Computed values

formula	symmetry	case	functional	remark	result
a-HfO2 terminated by OH at an areal density of 6.7 nm⁻²	-	band of the bend of OH bonded to Hf (mixed with the bend of OH bonded to two Hf; the lower in wavenumber of 2 such; one mode per cell), supercell cross-section 1.2 nm²	r2SCAN+rVV10	such values missed their lab check in r2SCAN+rVV10; one small patch, and a learned potential made the glass	wave number (harmonic) 538 1/cm
Ge(100)-(2×1) with 0.5 ML OH and 0.5 ML H (one of each on every dimer, OH all on one side of the row)	-	band of the torsion of OH bonded to Ge (the lower in wavenumber of 2 such; one mode per cell) at the reacting site after the step O-H* + Hf(NEtMe)4 → O-Hf(NEtMe)3* + HNEtMe, supercell cross-section 1.3 nm²	r2SCAN+rVV10	the product may have lower forms	wave number (harmonic) 300 1/cm; harmonic band position after H → D exchange 213 1/cm
gaseous InFBr2⁻	-	doublet, anion of: dibromofluoroindium	ωB97X-D3(BJ)	-	harmonic vibrational wavenumber (mode 1 of 6, in increasing order) 54 1/cm; harmonic vibrational wavenumber (mode 2 of 6, in increasing order) 103 1/cm; harmonic vibrational wavenumber (mode 3 of 6, in increasing order) 107 1/cm; harmonic vibrational wavenumber (mode 4 of 6, in increasing order) 203 1/cm; harmonic vibrational wavenumber (mode 5 of 6, in increasing order) 217 1/cm; harmonic vibrational wavenumber (mode 6 of 6, in increasing order) 495 1/cm
a-SiO2 terminated by OH at an areal density of 4.1 nm⁻²	-	band of the bend of OH bonded to Si (mixed with the Si-O stretch of OH bonded to Si; motion of the slab's own bonds; the higher in wavenumber of 2 such; one mode per cell) at the reacting site before the step O-H* + O-Hf(NEtMe)3* → (O)2Hf(NEtMe)2* + HNEtMe (earlier: Hf(NEtMe)4 binds at O-H and loses NEtMe as HNEtMe), supercell cross-section 1.5 nm²	r2SCAN+rVV10	such values missed their lab check in r2SCAN+rVV10; one small patch, and a learned potential made the glass	wave number (harmonic) 1057 1/cm
4H-silicon carbide	P63mc	P–C defect pair (P_Si–C_i), 4H polytype, charge 0, Cs symmetry, local vibrational mode: the 4th highest of 4, mostly of atoms other than the defect's C and P, in a phonon gap	DFT-r2SCAN	its lab check passed, but had no case like this	wave number within the harmonic approximation 656 1/cm; harmonic vibrational wavenumber after ¹²C → ¹³C isotopic substitution of the defect's C 656 1/cm
β-Si3N4(0001) with 6.0 NH2/nm² and 6.0 NH/nm²	-	band of the bend of NH bonded to two Si (2 modes per cell) at the reacting site before the step Mo(CO)6 → Mo(CO)5* + CO, supercell cross-section 1.5 nm²	DFT-PBEsol	such values missed their lab check in r2SCAN+rVV10	harmonic band position averaged over modes with intensities as weights 1185 1/cm
corundum (alumina)	-	Hf–H defect pair (Hf_Al–H_i), charge 0, C3 symmetry, local vibrational mode: the highest of 2, mainly a stretch of Hf-H	DFT-r2SCAN	-	wave number within the harmonic approximation 2347 1/cm; harmonic vibrational frequency of the deuterated defect (H → D) 1669 1/cm
(001) face of silicon (2×1 structure, rest of the surface covered with H)	-	band of the bend of GeH bonded to Ge and two Si (2 modes per cell) at the reacting site after the step SbH3(g) → SbH2* + H* (at the two atoms of one dimer (bare Ge and bare Ge)), supercell cross-section 2.4 nm²	rev-vdW-DF2	the product may have lower forms	harmonic band position averaged over modes with intensities as weights 539 1/cm